Computed values

BaBiSbO6 in P312
functional: SevenNet-0 (machine-learned potential)
bulk modulus: 67 GPa